Compound; Symmetry; Theory; Remark; Alloy formation enthalpy from the P42/mnm parent compounds GeC and SnC [meV/atom]
SnGeC2; #65; HISS; doubtful: it includes the strain energy of another functional's geometry; 42.24
SnGe3C4; #38; HSE06; doubtful: it includes the strain energy of another functional's geometry; 52.09
Sn3GeC4; Amm2; SevenNet-l3i5 (machine-learned potential); -; 40.53